formula	space group	method	remark	result	measured
Bi2Cu(SeO3)4	P21/c	r²SCAN and HSE06	-	electronic dielectric constant 3.77; ionic permittivity 12.2; index of refraction (n) 1.94; n_max − n_min 0.139; normal-incidence reflectance below the band gap 0.102; electronic polarizability αe 33.9 Å³ per formula unit	-
AgHgVO4	C2	r²SCAN	has imaginary modes	electronic dielectric constant 5.05; index of refraction (n) 2.25; n_max − n_min 0.130; normal-incidence reflectance below the band gap 0.147; electronic polarizability αe 13.6 Å³ per formula unit; wavenumber of the highest-lying longitudinal polar phonon 889 cm⁻¹	-
monoclinic NbAlSrO5	C2/c, #15	HSE	-	electronic dielectric constant 3.71; index of refraction (n) 1.93; n_max − n_min 0.095; normal-incidence reflectance below the band gap 0.100; electronic polarizability αe 12.0 Å³ per formula unit	-
monoclinic FeCoP4O12	C2/c, #15	r²SCAN+U and HSE06	-	electronic dielectric constant 2.67; ionic permittivity 3.38; index of refraction (n) 1.63; n_max − n_min 0.017; normal-incidence reflectance below the band gap 0.058; electronic polarizability αe 18.5 Å³ per formula unit	-
monoclinic TiSi2O6	C2/c, #15	r²SCAN	-	electronic dielectric constant 3.39; ionic permittivity 5.42; index of refraction (n) 1.84; n_max − n_min 0.076; normal-incidence reflectance below the band gap 0.088; electronic polarizability αe 11.1 Å³ per formula unit	-
monoclinic Al2Ag2SeS3	C2, #5	HSE	-	electronic dielectric constant 5.23; index of refraction (n) 2.29; n_max − n_min 0.075; normal-incidence reflectance below the band gap 0.153; electronic polarizability αe 24.6 Å³ per formula unit	-
MgAlF5·2H2O	Imma	HSE	-	electronic dielectric constant 1.94; index of refraction (n) 1.39; n_max − n_min 0.034; normal-incidence reflectance below the band gap 0.027; electronic polarizability αe 6.79 Å³ per formula unit	-
stibnite-type bismuth sulfide	-	r²SCAN and r²SCAN+rVV10	-	electronic dielectric constant 11.9; ionic permittivity 53.9; index of refraction (n) 3.45; n_max − n_min 0.527; normal-incidence reflectance below the band gap 0.303; electronic polarizability αe 23.5 Å³ per formula unit	electronic permittivity = 10.9 (orthorhombic)
rhombohedral Sr6CdHfB6O18	R-3, #148	HSE	-	electronic dielectric constant 3.01; index of refraction (n) 1.74; n_max − n_min 0.033; normal-incidence reflectance below the band gap 0.072; electronic polarizability αe 38.6 Å³ per formula unit	-
SnNb2O6	C2/c	HSE	-	electronic dielectric constant 5.73; index of refraction (n) 2.39; n_max − n_min 0.250; normal-incidence reflectance below the band gap 0.169; electronic polarizability αe 17.1 Å³ per formula unit	-
monoclinic ferrous chloride	C2/m, #12	r²SCAN+U+rVV10 and HSE06	-	electronic dielectric constant 3.36; ionic permittivity 2.79; index of refraction (n) 1.83; n_max − n_min 0.197; normal-incidence reflectance below the band gap 0.086; electronic polarizability αe 6.79 Å³ per formula unit	FeCl2 (R-3m): refractive index = 1.567 (at 589 nm, 298 K)
low-temperature germanium disulfide	Fdd2, #43	HSE	-	electronic dielectric constant 4.63; index of refraction (n) 2.15; n_max − n_min 0.184; normal-incidence reflectance below the band gap 0.134; electronic polarizability αe 9.94 Å³ per formula unit	refractive index = 2.3 (orthorhombic, single crystal, greatest principal value, yellow light)
Ca2V3O8	P63	HSE	-	electronic dielectric constant 4.26; index of refraction (n) 2.06; n_max − n_min 0.365; normal-incidence reflectance below the band gap 0.121; electronic polarizability αe 20.1 Å³ per formula unit	-
tetragonal AlMg2AgTe4	I-42m, #121	HSE	-	electronic dielectric constant 5.91; index of refraction (n) 2.43; n_max − n_min 0.040; normal-incidence reflectance below the band gap 0.174; electronic polarizability αe 37.7 Å³ per formula unit	-
triclinic MgCr2Sb2P4O16	P-1, #2	HSE	-	electronic dielectric constant 3.00; index of refraction (n) 1.73; n_max − n_min 0.098; normal-incidence reflectance below the band gap 0.072; electronic polarizability αe 32.6 Å³ per formula unit	-
cubic perovskite KMnF3	Pm-3m	HSE	-	electronic dielectric constant 2.16; index of refraction (n) 1.47; n_max − n_min 0.000; normal-incidence reflectance below the band gap 0.036; electronic polarizability αe 4.91 Å³ per formula unit	electronic permittivity = 2.07 (infrared reflection), refractive index = 1.4454 (cubic, at 643.3 nm, 298 K)
quadruple perovskite DyCu3Fe4O12	Im-3	HSE	-	electronic dielectric constant 7.83; index of refraction (n) 2.80; n_max − n_min 0.000; normal-incidence reflectance below the band gap 0.224; electronic polarizability αe 33.1 Å³ per formula unit	-
orthorhombic ZrY2S5	Pnma, #62	HSE	-	electronic dielectric constant 7.67; index of refraction (n) 2.77; n_max − n_min 0.058; normal-incidence reflectance below the band gap 0.220; electronic polarizability αe 26.9 Å³ per formula unit	-
tetragonal C9H20Br5N	I-4, #82	HSE	-	electronic dielectric constant 2.99; index of refraction (n) 1.73; n_max − n_min 0.041; normal-incidence reflectance below the band gap 0.072; electronic polarizability αe 38.0 Å³ per formula unit	-
tetragonal ZnCu2O4	I41/amd, #141	HSE	-	electronic dielectric constant 5.68; index of refraction (n) 2.38; n_max − n_min 0.802; normal-incidence reflectance below the band gap 0.167; electronic polarizability αe 11.1 Å³ per formula unit	-
tetragonal manganese tetrafluoride	I41/a, #88	r²SCAN+U and HSE06	-	electronic dielectric constant 2.71; ionic permittivity 2.50; index of refraction (n) 1.65; n_max − n_min 0.094; normal-incidence reflectance below the band gap 0.059; electronic polarizability αe 5.21 Å³ per formula unit	-
CaAl12O19	P63/mmc	HSE	-	electronic dielectric constant 3.04; index of refraction (n) 1.74; n_max − n_min 0.004; normal-incidence reflectance below the band gap 0.073; electronic polarizability αe 28.2 Å³ per formula unit	refractive index = 1.7 (single crystal, approximate, 1-2% Nd)
tetragonal YLa4N5	I4, #79	HSE	-	electronic dielectric constant 7.97; index of refraction (n) 2.82; n_max − n_min 0.242; normal-incidence reflectance below the band gap 0.227; electronic polarizability αe 30.0 Å³ per formula unit	-
monoclinic Nd5As2O10Cl	C2/m, #12	HSE	-	electronic dielectric constant 3.89; index of refraction (n) 1.97; n_max − n_min 0.085; normal-incidence reflectance below the band gap 0.107; electronic polarizability αe 33.8 Å³ per formula unit	-
monoclinic Na2K4TeO6	P21/c, #14	HSE	-	electronic dielectric constant 2.75; index of refraction (n) 1.66; n_max − n_min 0.019; normal-incidence reflectance below the band gap 0.061; electronic polarizability αe 17.6 Å³ per formula unit	-
tetragonal lead diselenide	I4/mcm, #140	HSE	-	electronic dielectric constant 14.3; index of refraction (n) 3.78; n_max − n_min 0.356; normal-incidence reflectance below the band gap 0.339; electronic polarizability αe 15.6 Å³ per formula unit	-
orthorhombic trivanadium heptoxide	Pmmn, #59	HSE	-	electronic dielectric constant 4.42; index of refraction (n) 2.10; n_max − n_min 0.364; normal-incidence reflectance below the band gap 0.126; electronic polarizability αe 15.3 Å³ per formula unit	-
hexagonal Mo2WSe6	P-6m2, #187	r²SCAN and r²SCAN+rVV10	-	electronic dielectric constant 11.9; ionic permittivity 0.23; index of refraction (n) 3.44; n_max − n_min 1.479; normal-incidence reflectance below the band gap 0.302; electronic polarizability αe 35.8 Å³ per formula unit	-
Ba5Ru3O12	Pnma	HSE	-	electronic dielectric constant 4.51; index of refraction (n) 2.12; n_max − n_min 0.232; normal-incidence reflectance below the band gap 0.129; electronic polarizability αe 40.9 Å³ per formula unit	-
tetragonal Pd4Hf3Sb4	I-42m, #121	r²SCAN	-	electronic dielectric constant 16.7; ionic permittivity 2.88; index of refraction (n) 4.09; n_max − n_min 0.037; normal-incidence reflectance below the band gap 0.368; electronic polarizability αe 49.9 Å³ per formula unit	-
orthorhombic SnHgCu2Se2S2	Fmm2, #42	HSE	-	electronic dielectric constant 9.39; index of refraction (n) 3.06; n_max − n_min 0.133; normal-incidence reflectance below the band gap 0.258; electronic polarizability αe 32.3 Å³ per formula unit	-
rhombohedral Cr2MnGeSe6	R3, #146	HSE	-	electronic dielectric constant 14.9; index of refraction (n) 3.86; n_max − n_min 0.016; normal-incidence reflectance below the band gap 0.346; electronic polarizability αe 41.1 Å³ per formula unit	-